First-principles data

Crystal & Case & Method & Remark & ¹⁷O NMR quadrupolar coupling parameter C_Q [MHz] & Quadrupolar asymmetry \\
\hline
reduced-density amorphous InGaZnO4 (ρ = 5.24 g cm⁻³) & O atom (bonded to 2 Ga and 1 Zn; 3.15 Å from the defect) at interstitial H (charge -1; as a hydroxyl; nearest metals Zn at 2.4 Å, Zn at 2.4 Å, Ga at 2.6 Å, In at 2.9 Å and In at 3.5 Å) & r²SCAN & such values missed their lab check; a learned potential made the glass; it may ionize in a larger cell; metals trap two of the electrons, and in HSE06 such forms are almost never as stable as charge +1 & 5.40 & 0.16 \\